| compound | system | method | remark | quadrupole coupling C_Q of ¹⁷O [MHz] |
|---|---|---|---|---|
| a-InGaZnO$_4$ | O atom (bonded to 2 Ga and 1 Zn; 2.97 Å from the defect) at interstitial H (charge -1; as H on metal; nearest metals Zn at 1.7 Å, Zn at 1.8 Å, Ga at 3.0 Å, Ga at 3.0 Å and Zn at 3.2 Å) | LAK on r2SCAN geometries | such values missed their lab check; a learned potential made the glass; usually not the lowest form at this charge | 5.85 |